Simulation summary

Experiment gives SnWO4 (β, P213) a band gap of 2.7 eV (approximate). When SnWO4 (space group Pnna) is calculated with HSE06, the theoretical minimum direct energy gap is 2.15 eV.